DFT results

orthorhombic VBiO4 by r2SCAN → magnetization M 0.00 Bohr magnetons per atom
IrZr3Sc3Sb2 [P-62m] by PBEsol → magnetization M 0.00 Bohr magnetons per atom
Rh4SbTe3 [Pm] by r2SCAN → magnetization M 0.00 Bohr magnetons per atom
ReZr2B3 [Cmcm] by r2SCAN → magnetization M 0.00 Bohr magnetons per atom
Al4Ge3SiSe4 [Pm] by r2SCAN+rVV10 → magnetization M 0.00 Bohr magnetons per atom
Cu2CdGeTe4 [I-42m] by r2SCAN+rVV10 → magnetization M 0.00 Bohr magnetons per atom
RuAu2O3 [Pm] by r2SCAN → magnetization M 0.04 Bohr magnetons per atom
RaCu2O3 [I41/amd] by r2SCAN+U → magnetization M 0.00 Bohr magnetons per atom
Sn2Cu2O5 [P1] by r2SCAN+rVV10 → magnetization M 0.00 Bohr magnetons per atom
Cu2Ge2O5 [Cmmm] by r2SCAN → magnetization M 0.00 Bohr magnetons per atom
WBaF8 [P-42m] by r2SCAN → magnetization M 0.00 Bohr magnetons per atom
Pb2S [Pmmn] by r2SCAN+rVV10 → magnetization M 0.00 Bohr magnetons per atom
PbCdSr [P63mc] by r2SCAN → magnetization M 0.00 Bohr magnetons per atom
tavorite VPO4F by HSE06 → magnetization M 0.14 Bohr magnetons per atom
Zn3Sb2As4 [P21] by r2SCAN → magnetization M 0.00 Bohr magnetons per atom
Ag2Pd3S4 [P21/c] by r2SCAN → magnetization M 0.00 Bohr magnetons per atom
ZnCu2O2 [P1] by r2SCAN → magnetization M 0.00 Bohr magnetons per atom
Ti5NdSb [I4/mmm] by r2SCAN (remark: 4f moments left out; the magnetic order is undecided) → magnetization M 0.08 Bohr magnetons per atom
Ga3YO6 [P21/c] by r2SCAN+rVV10 → magnetization M 0.00 Bohr magnetons per atom
AgBi2SbO6 [P-1] by r2SCAN+rVV10 → magnetization M 0.00 Bohr magnetons per atom
TaIrO5 [Pmma] by r2SCAN+rVV10 → magnetization M 0.00 Bohr magnetons per atom
rhombohedral NiLaO3 by r2SCAN → magnetization M 0.20 Bohr magnetons per atom
TcNaPO5 [P321] by HSE06 → magnetization M 0.00 Bohr magnetons per atom
V2BeO6 [C2] by HSE06 → magnetization M 0.00 Bohr magnetons per atom